MACE-MPA-0 (machine-learned potential) predicts that zinc replacing sodium (ZnNa) in NaScO₂ in R3̄m, rhombohedral (+4.5% (0001) epitaxial strain, dopant fraction 1/7) has a substitution energy of 2.63 eV.

DFT (PBEsol) gives AlIn₃N₄ in P4̄3m, cubic a Vickers hardness (empirical estimate) of 9.758 GPa, a longitudinal speed of sound in a polycrystal of 6.121 km/s, a transverse speed of sound in a polycrystal of 3.201 km/s and an elastic Debye temperature of 441.6 K.

AM05 predicts that phosphorus replacing germanium (PGe) in SnPbGe₂ in P4̄m2, tetragonal (25% P substitution) has a density of states within about 0.4 eV of the Fermi level of 0.275 states/eV per atom.

PET-MAD-S 1.6 (machine-learned potential) predicts that germanium replacing phosphorus (GeP) in Al₄N₃P in P3m1, trigonal (on 1 of 4 sublattice sites) has a substitution energy of 1.37 eV.

SevenNet-l3i5+D3(BJ) (machine-learned potential) predicts that the (001) surface plane of wolframite-type ScTaO₄ (d_slab = 7.7 Å) has a surface energy of 1.65 J/m2.

DFT (LDA) predicts that the (101̄0) surface plane of MgYTl in P6̄2m, hexagonal (d_slab = 13.1 Å) (remark: doubtful: it includes the strain energy of another functional's geometry) has a surface energy of 1.43 J/m2.

DFT (PBE) predicts that Mg₄ZnO₅ in Immm, orthorhombic has a mean electron effective mass of 0.32 m_e.

DFT (LDA) gives the (110) surface plane of MnFe in Pm3̄m, cubic (d_slab = 7.8 Å) (remark: doubtful) a mean distance to the nearest neighbour of 2.381 Å, a distance between the film's outermost nuclei of 6.343 Å and a shortest distance between two atoms of 2.368 Å.

PBE0@PBE gives the (0001) surface plane of β-Si₃N₄ (d_slab = 4.4 Å) a calculated smallest direct gap of 3.574 eV. In the lab, bulk Si3N4 (γ, spinel, Fd-3m) shows a band gap of 5.05 eV.

DFT (PBE) gives the (110) surface of orthorhombic NiGe in Pnma (8.7 Å film) (remark: doubtful: it includes the strain energy of another functional's geometry) a surface energy of 1.56 J/m2.

DFT (PBEsol) gives the (110) surface plane of L10 NiFe in P4/mmm, tetragonal (d_slab = 8.7 Å) a surface energy of 2.74 J/m2.

DFT (PBE) gives the (11-20) surface of NaHFCl in R3m (8.1 Å film) an electron affinity of 2.30 eV.

DFT (PBE) predicts that TiW2NbO8 in Pmmm has a density of states within about 0.4 eV of the Fermi level of 0.515 states/eV per atom.

PW91 predicts that LaCuSbO in P4/nmm, tetragonal (remark: doubtful: it relaxed to a cell whose proportions differ from the given one's by over 8%) has a density of states within about 0.2 eV of the Fermi level of 0.430 states/eV per atom.

DFT (r2SCAN) gives Ta₃WMo₂ in Amm2, orthorhombic a formation energy of -0.09 eV/atom.

DFT (r2SCAN) gives the (010) surface of SnGe2N4 in P21/m (6.4 Å film) a calculated smallest direct gap of 0.937 eV.